{"formula": "Cd2HfO4", "sg": "C2/m", "xc": "DFT-r2SCAN", "net magnetization [μB/atom]": 0.0}
{"formula": "W3P", "sg": "I-42m", "xc": "DFT-r2SCAN", "net magnetization [μB/atom]": 0.0}